Computed values

formula & case & functional & remark & result \\
\hline
gaseous SiBrI2 & name: bromodiiodosilyl radical & ωB97X-D3(BJ) & - & mode 1 harmonic frequency (6 modes sorted low to high) 74 1/cm; mode 2 harmonic frequency (6 modes sorted low to high) 85 1/cm; mode 3 harmonic frequency (6 modes sorted low to high) 131 1/cm; mode 4 harmonic frequency (6 modes sorted low to high) 309 1/cm; mode 5 harmonic frequency (6 modes sorted low to high) 436 1/cm; mode 6 harmonic frequency (6 modes sorted low to high) 469 1/cm \\
beta-silicon nitride & silicon–magnesium complex (Si$_{\mathrm{N}}$–Mg$_{\mathrm{Si}}$), charge +1, Cs symmetry, local vibrational mode: the only one, mostly of atoms other than the defect's Si, in a phonon gap & RPBE at r2SCAN's lattice & its lab check passed, but had no case like this & ν$_{harm}$ 791 1/cm \\
tetragonal tin monoxide & hydrogen–yttrium complex (H$_{\mathrm{i}}$–Y$_{\mathrm{Sn}}$), charge 0, C4v symmetry, local vibrational mode: the highest of 2, mainly a stretch of Y-H & RPBE at r2SCAN's lattice & - & ν$_{harm}$ 1338 1/cm \\
diamond-cubic germanium & oxygen–hydrogen complex (O$_{\mathrm{i}}$–H$_{\mathrm{i}}$), at the measured lattice, charge +1, C2 symmetry, local vibrational mode: the 3rd highest of 5 & HSE06 & - & vibrational wavenumber in the harmonic approximation using a cell with 64 sites and a single k point 641 1/cm \\